Calculated properties

Formula & Space group & measured & Theory & Result \\
\hline
MnRhSb & #129 & - & DFT-r2SCAN & density 8.42 g/cm³; E_hull (compound itself excluded from the hull) 82 meV atom⁻¹; cohesive energy (E_coh) 4.15 eV/atom; total DOS at the Fermi energy 0.55 per eV per atom \\
In2S3 & #206 & In2S3 (I41/amd): density 4.63 g/cm³, cohesive energy 3.45 eV per atom (heats of formation) & r2SCAN+rVV10 & density 4.74 g/cm³; E_hull (compound itself excluded from the hull) 48 meV atom⁻¹; cohesive energy (E_coh) 3.61 eV/atom \\
CaCo3As8O16 & #10 & - & DFT-r2SCAN & density 4.30 g/cm³; E_hull (compound itself excluded from the hull) 44 meV atom⁻¹; cohesive energy (E_coh) 4.42 eV/atom \\
NiGa2O4 & P4122 & - & DFT-r2SCAN & density 6.16 g/cm³; E_hull (compound itself excluded from the hull) -42 meV atom⁻¹; cohesive energy (E_coh) 4.93 eV/atom \\
Rh2Mo3O12 & #148 & - & r2SCAN+U & density 3.98 g/cm³; E_hull (compound itself excluded from the hull) 30 meV atom⁻¹ \\
Tb6Mg23 & #225 & - & BEEF-vdW & density 3.45 g/cm³; total DOS at the Fermi energy 0.70 per eV per atom \\
LaRu2B2 & #70 & - & r2SCAN+rVV10 & density 8.03 g/cm³; E_hull (compound itself excluded from the hull) -56 meV atom⁻¹; cohesive energy (E_coh) 6.62 eV/atom; total DOS at the Fermi energy 0.38 per eV per atom \\
PbMn2O5 & #2 & - & r2SCAN+U+rVV10 & density 6.39 g/cm³; E_hull (compound itself excluded from the hull) -12 meV atom⁻¹ \\
KNaTa2O6 & #160 & - & DFT-r2SCAN & density 6.90 g/cm³; E_hull (compound itself excluded from the hull) 14 meV atom⁻¹; cohesive energy (E_coh) 6.39 eV/atom \\
Pd4Ga3Sb & #4 & - & DFT-r2SCAN & density 9.78 g/cm³; E_hull (compound itself excluded from the hull) 94 meV atom⁻¹; cohesive energy (E_coh) 3.93 eV/atom; total DOS at the Fermi energy 0.34 per eV per atom \\
TlYS2 & #166 & - & r2SCAN+rVV10 & density 5.76 g/cm³; E_hull (compound itself excluded from the hull) -38 meV atom⁻¹; cohesive energy (E_coh) 4.95 eV/atom \\
monoclinic Li2ZrO3 & - & density 4.15 g/cm³ & DFT-r2SCAN & density 4.19 g/cm³; E_hull (compound itself excluded from the hull) -18 meV atom⁻¹; cohesive energy (E_coh) 5.85 eV/atom \\